{"compound": "amorphous gallium-zinc oxide (1:5 Ga:Zn)", "system": "O atom (bonded to 3 Zn at 1.84 to 1.92 Å), non-defective cell, melt-quench realization 4", "method": "DFT (r2SCAN)", "remark": "such values missed their lab check; a learned potential made the glass", "quadrupole coupling C_Q of ¹⁷O [MHz]": 3.21, "field-gradient asymmetry η": 0.19}
{"compound": "amorphous indium-zinc oxide (1:2 In:Zn)", "system": "O atom (bonded to 2 In and 2 Zn; 2.86 Å from the defect) at an O vacancy holding one H (charge -1; as H on metal; the missing O was bonded to 3 In and 1 Zn; nearest metals In at 2.2 Å, In at 2.2 Å, Zn at 2.3 Å, In at 2.3 Å and In at 3.1 Å)", "method": "HSE06 on r2SCAN geometries", "remark": "such values missed their lab check; a learned potential made the glass; it may ionize in a larger cell; metals trap two of the electrons, and in HSE06 such forms are almost never as stable as charge +1", "quadrupole coupling C_Q of ¹⁷O [MHz]": -2.86}
{"compound": "amorphous Ga-Zn oxide (Ga:Zn = 1:1)", "system": "O atom (bonded to 1 Ga and 3 Zn; 2.62 Å from the defect) at an O vacancy holding one H (charge +1; as H on metal; the missing O was bonded to 1 Ga and 3 Zn; nearest metals Zn at 1.7 Å, Zn at 2.0 Å, Ga at 2.1 Å, Zn at 2.9 Å and Ga at 3.4 Å)", "method": "HSE06 on r2SCAN geometries", "remark": "such values missed their lab check; a learned potential made the glass; the sign means little, as η is near 1", "quadrupole coupling C_Q of ¹⁷O [MHz]": -2.30}
{"compound": "amorphous indium-zinc oxide (1:5 In:Zn)", "system": "O atom (bonded to 4 Zn; 2.79 Å from the defect) at interstitial H (charge -1; as H on metal; nearest metals In at 1.8 Å, Zn at 2.7 Å, In at 2.8 Å, Zn at 2.9 Å and Zn at 2.9 Å)", "method": "DFT (r2SCAN)", "remark": "such values missed their lab check; a learned potential made the glass; usually not the lowest form at this charge; includes a lasting rearrangement of the glass", "quadrupole coupling C_Q of ¹⁷O [MHz]": -2.22, "field-gradient asymmetry η": 0.35}
{"compound": "a-InGaZnO (In:Ga:Zn = 1:3:2)", "system": "O atom (bonded to 2 Ga and 1 Zn; 2.64 Å from the defect) at an O vacancy with one H 3.8 Å away (charge -1; as H on metal; the missing O was bonded to 3 Ga; the metals nearest to the vacant site are Ga at 1.4 Å, In at 2.1 Å, Zn at 2.4 Å, Ga at 3.3 Å and Ga at 3.4 Å)", "method": "DFT (r2SCAN)", "remark": "such values missed their lab check; a learned potential made the glass; metals trap two of the electrons, and in HSE06 such forms are almost never as stable as charge +1", "quadrupole coupling C_Q of ¹⁷O [MHz]": 4.74, "field-gradient asymmetry η": 0.30}
{"compound": "a-InGaZnO (In:Ga:Zn = 2:1:1)", "system": "O atom (bonded to 3 In and 1 Ga; 3.12 Å from the defect) at an O vacancy holding one H (charge -1; as H on metal; the missing O was bonded to 3 In and 1 Zn; nearest metals In at 1.8 Å, In at 2.1 Å, Zn at 2.2 Å, In at 2.3 Å and Ga at 3.2 Å)", "method": "DFT (r2SCAN)", "remark": "such values missed their lab check; a learned potential made the glass; it may ionize in a larger cell; metals trap two of the electrons, and in HSE06 such forms are almost never as stable as charge +1", "quadrupole coupling C_Q of ¹⁷O [MHz]": 2.19, "field-gradient asymmetry η": 0.76}
{"compound": "amorphous In-Ga-Zn oxide (In:Ga:Zn = 5:1:6)", "system": "O atom (bonded to 4 In at 2.11 to 2.39 Å), defect-free, quenched sample 6", "method": "HSE06 on r2SCAN geometries", "remark": "such values missed their lab check; a learned potential made the glass", "quadrupole coupling C_Q of ¹⁷O [MHz]": -3.62}
{"compound": "amorphous indium-gallium oxide (1:2 In:Ga)", "system": "O atom (bonded to 1 In and 2 Ga; 3.22 Å from the defect) at interstitial H (charge -1; as H on metal; nearest metals In at 1.8 Å, Ga at 1.9 Å, Ga at 2.6 Å, In at 2.7 Å and Ga at 3.2 Å)", "method": "HSE06 on r2SCAN geometries", "remark": "such values missed their lab check; a learned potential made the glass; usually not the lowest form at this charge", "quadrupole coupling C_Q of ¹⁷O [MHz]": 4.24}